Q: What does transition-state theory on optB88-vdW//r2SCAN+rVV10 give for MoCl5 adsorbed on a full inhibitor layer of HCOOH (bound by HCOOH + NH2* → CHO2* + NH3; 4.3 per nm²), less one molecule per cell, on amorphous Si3N4 surface with 4.3 NH2 nm⁻² and 4.3 NH nm⁻² (slab cell with a surface area of 1.16 nm²) (remark: not checked against measurements; one patch of a glass that a learned potential made; the slab has a lower form; with estimated vibrations)?
A: The Arrhenius parameter Ea of molecular desorption at 400 °C is 1.34 eV, the log10 of the rate coefficient for molecular desorption in s⁻¹ at 250 °C is 4.7, the log10 of the rate coefficient for molecular desorption in s⁻¹ at 400 °C is 7.6 and the log10 of the rate coefficient for molecular desorption in s⁻¹ at 550 °C is 9.4.

Q: What does transition-state theory on r2SCAN+rVV10 give for bis(diethylamino)silane adsorbed on a full inhibitor layer of (dimethylamino)trimethylsilane (bound by SiMe3(NMe2) + H* → SiC3H9* + C2H7N; 0.7 per nm²) on methylated a-SiO2 representing SiOCH, with surface densities of 2.8 nm⁻² for Si-CH3 and 1.4 nm⁻² for OH (slab cell with a surface area of 1.45 nm²) (remark: not checked against measurements; one patch of a glass that a learned potential made; the slab may have a lower form; with estimated vibrations)?
A: The Arrhenius parameter Ea of molecular desorption at 250 °C is 0.65 eV, the log10(A_des / s⁻¹) for molecular desorption at 250 °C is 18.9, the log10 of the rate coefficient for molecular desorption in s⁻¹ at 150 °C is 11.1 and the log10 of the rate coefficient for molecular desorption in s⁻¹ at 250 °C is 12.6.

Task: estimate the transition-state theory on rev-vdW-DF2//r2SCAN+rVV10 result for trimethoxy(propyl)silane adsorbed on clean W(110) surface (slab cell with a surface area of 1.13 nm²) (remark: this method missed its lab check on desorption; the adsorbed molecule has a nearly broken bond).
Answer: Arrhenius parameter Ea of molecular desorption at 250 °C 1.98 eV, log10 of the rate coefficient for molecular desorption in s⁻¹ at 150 °C -1.8, log10 of the rate coefficient for molecular desorption in s⁻¹ at 250 °C 2.7, log10 of the rate coefficient for molecular desorption in s⁻¹ at 350 °C 5.8 and log10 of the rate coefficient for molecular desorption in s⁻¹ at 450 °C 7.9

Task: estimate the transition-state theory on ωB97M-V//r2SCAN+rVV10 result for tetrakis(dimethylamido)hafnium adsorbed on a full inhibitor layer of acetylacetone (enol) (bound by Hacac + OH* → C5H7O2* + H2O; 3.6 per nm²), less one molecule per cell, on amorphous Al2O3 surface bearing 7.2 OH groups per nm² (slab cell with a surface area of 1.11 nm²) (remark: not checked against measurements; one patch of a glass that a learned potential made; the slab has a lower form; with estimated vibrations).
Answer: Arrhenius parameter Ea of molecular desorption at 250 °C 0.85 eV, log10 of the rate coefficient for molecular desorption in s⁻¹ at 150 °C 8.9, log10 of the rate coefficient for molecular desorption in s⁻¹ at 250 °C 10.9 and log10 of the rate coefficient for molecular desorption in s⁻¹ at 350 °C 12.2

Q: What does transition-state theory on r2SCAN+rVV10 give for bis(cyclopentadienyl)dimethylhafnium adsorbed on a full inhibitor layer of acetylacetone (enol) (bound by Hacac + OH* → C5H7O2* + H2O; 3.3 per nm²) on amorphous HfO2 surface bearing 6.7 OH groups per nm² (slab cell with a surface area of 1.19 nm²) (remark: not checked against measurements; one patch of a glass that a learned potential made; with estimated vibrations)?
A: The Arrhenius parameter Ea of molecular desorption at 250 °C is 0.53 eV, the log10(A_des / s⁻¹) for molecular desorption at 250 °C is 17.8, the log10 of the rate coefficient for molecular desorption in s⁻¹ at 150 °C is 11.5 and the log10 of the rate coefficient for molecular desorption in s⁻¹ at 250 °C is 12.7.

Q: What does transition-state theory on rev-vdW-DF2//r2SCAN+rVV10 give for triethylaluminium adsorbed on a full inhibitor layer of aniline (bound by aniline → C6H6N* + ½ H2; 1.9 per nm²), less one molecule per cell, on clean Ru(0001) surface (slab cell with a surface area of 1.57 nm²) (remark: not checked against measurements; with estimated vibrations)?
A: The Arrhenius parameter Ea of molecular desorption at 250 °C is 2.26 eV, the log10 of the rate coefficient for molecular desorption in s⁻¹ at 150 °C is -7.1, the log10 of the rate coefficient for molecular desorption in s⁻¹ at 250 °C is -1.9 and the log10 of the rate coefficient for molecular desorption in s⁻¹ at 350 °C is 1.6.

Q: What does transition-state theory on rev-vdW-DF2//r2SCAN+rVV10 give for MoO2Cl2 adsorbed on a full inhibitor layer of trimethoxy(phenyl)silane (bound by SiPh(OMe)3 → SiC9H13O3* + ½ H2; 1.3 per nm²) on clean Mo(110) surface (slab cell with a surface area of 1.54 nm²) (remark: not checked against measurements; with estimated vibrations)?
A: The Arrhenius parameter Ea of molecular desorption at 400 °C is 4.16 eV, the log10 of the rate coefficient for molecular desorption in s⁻¹ at 250 °C is -21.9, the log10 of the rate coefficient for molecular desorption in s⁻¹ at 400 °C is -13.0 and the log10 of the rate coefficient for molecular desorption in s⁻¹ at 550 °C is -7.3.

Q: What does transition-state theory on optB88-vdW//r2SCAN+rVV10 give for bis(ethylcyclopentadienyl)ruthenium adsorbed on a full inhibitor layer of acetic acid (bound by AcOH → C2H3O2* + ½ H2; 5.6 per nm²), less one molecule per cell, on bare TiN(100) (1.78 nm² cell) (remark: not checked against measurements; its electronic state is in doubt; with estimated vibrations)?
A: The Arrhenius parameter Ea of molecular desorption at 250 °C is 1.36 eV, the log10 of the rate coefficient for molecular desorption in s⁻¹ at 150 °C is 2.0, the log10 of the rate coefficient for molecular desorption in s⁻¹ at 250 °C is 5.1 and the log10 of the rate coefficient for molecular desorption in s⁻¹ at 350 °C is 7.2.